Mn(BH4)2 (manganese(II) borohydride) in I41/acd / HSE06 / theoretical band gap: 5.30 eV
LiNbTeO6 in R3 / HSE06 / theoretical band gap: 3.93 eV